First-principles data

β-AlCo, (110) surface, 6.0 Å film by DFT (r2SCAN) (remark: doubtful: it includes the strain energy of another functional's geometry) -> surface energy 2.50 J/m2
rhombohedral Mg-Au compound Mg5Au (space group R32, rhombohedral), (10-10) surface, 9.3 Å film by PET-MAD-S 1.6 (machine-learned potential) -> surface energy 0.71 J/m2
TiSiO4 (space group Cmmm), (100) surface, 12.5 Å film by MACE-MPA-0 (machine-learned potential) -> surface energy 0.56 J/m2
rhombohedral GaIn4As2Sb3 (space group R3m, rhombohedral), (11-20) surface, 9.0 Å film by LAK (remark: doubtful: it includes the strain energy of another functional's geometry) -> surface energy 0.38 J/m2
tetragonal SnMg2SiN4 (space group I-4, tetragonal), (100) surface, 9.5 Å film by PET-OMAD-S (machine-learned potential) -> surface energy 2.90 J/m2
monoclinic Al2GeSiO7 (space group Cm, monoclinic), (010) surface, 3.9 Å film by DFT (PBEsol) -> surface energy 2.19 J/m2
hexagonal silver copper gallium oxide AgCuGa2O4 (space group P-6m2, hexagonal), (11-20) surface, 7.5 Å film by DFT (PBE) (remark: doubtful: it includes the strain energy of another functional's geometry) -> surface energy 1.13 J/m2
orthorhombic Pb3SeTe2 (space group Immm, orthorhombic), (001) surface, 6.7 Å film by DFT (PBEsol) -> surface energy 0.50 J/m2
wurtzite MgO (space group P63mc, hexagonal), (10-10) surface, 11.4 Å film by rigid-ion Morse (force field) -> surface energy 1.22 J/m2 [measured: MgO (Fm-3m): mean surface energy 1 J/m² (298 K, in vacuum)]
orthorhombic Ti2CSi (space group Pmc21, orthorhombic), (010) surface, 9.4 Å film by RPBE (remark: doubtful: it includes the strain energy of another functional's geometry) -> surface energy 1.82 J/m2
orthorhombic LaSbO4 (space group Pbcn, orthorhombic), (010) surface, 12.9 Å film by r2SCAN+D3(BJ) -> surface energy 1.19 J/m2
CuPt-ordered InGaAs2 (space group R3m), (11-20) surface, 6.2 Å film by PET-OMAD-S (machine-learned potential) -> surface energy 0.56 J/m2
orthorhombic zirconium titanium silicide ZrTiSi2 (space group Pmn21, orthorhombic), (100) surface, 3.7 Å film by DFT (PBE) -> surface energy 1.88 J/m2
orthorhombic BAl2P2As (space group Imm2, orthorhombic), (100) surface, 7.3 Å film by SCAN (remark: doubtful: it includes the strain energy of another functional's geometry) -> surface energy 0.99 J/m2
TaNbRu2 (space group P4/mmm), (110) surface, 8.6 Å film by DFT-LDA (remark: doubtful: it includes the strain energy of another functional's geometry) -> surface energy 2.94 J/m2
alpha-MoSi2 (space group I4/mmm), (001) surface, 3.9 Å film by DFT (PBE) -> surface energy 2.28 J/m2
gallium phosphide GaP, (110) surface, 9.7 Å film by PET-MAD-S 1.6 (machine-learned potential) -> surface energy 0.89 J/m2 [measured: surface energy 1.9 J/m² (zinc-blende, (110) face)]
In2SeS (space group Pmn21), (100) surface, 6.1 Å film by BLYP+D3 (remark: doubtful: it includes the strain energy of another functional's geometry) -> surface energy 0.75 J/m2
B2 MgAu (space group Pm-3m), (110) surface, 9.2 Å film by DFT-LDA -> surface energy 1.27 J/m2
orthorhombic Zn3S2Se (space group Imm2, orthorhombic), (010) surface, 11.6 Å film by Stillinger-Weber (force field) -> surface energy 1.14 J/m2
trigonal Al2NP (space group P3m1, trigonal), (11-20) surface, 3.5 Å film by MACE-MPA-0+D3(BJ) (machine-learned potential) -> surface energy 0.95 J/m2
cubic AlN (space group F-43m, cubic), (110) surface, 9.3 Å film by DFT (r2SCAN) -> surface energy 2.54 J/m2
trigonal lead germanide PbGe3 (space group P3m1, trigonal), (11-20) surface, 4.2 Å film by DFT (PBEsol) -> surface energy 0.58 J/m2
orthorhombic hafnium tungsten titanium oxide HfW2TiO8 (space group Cmmm, orthorhombic), (010) surface, 6.9 Å film by DFT (PBEsol) -> surface energy 0.98 J/m2